Simulation summary

amorphous SiO2 with an areal OH density of 4.1 groups/nm², reaction O-H* + (O)2Zr(NMe2)2* → (O)3Zr(NMe2)* + HNMe2 (later ligand exchange; following O-H* + Zr(NMe2)4 → O-Zr(NMe2)3* + HNMe2 and then O-H* + O-Zr(NMe2)3* → (O)2Zr(NMe2)2* + HNMe2; the grafted Zr is bonded to two O of the surface), surface cell area 1.45 nm² by ωB97M-V//r²SCAN+rVV10 (remark: not checked against measurements; may be largely strain; one patch of a glass that a learned potential made) => energy of reaction to the separated products 0.10 eV, pre-desorption reaction energy (to adsorbed products) -0.96 eV, energy cost of desorbing the gaseous product from the surface 1.06 eV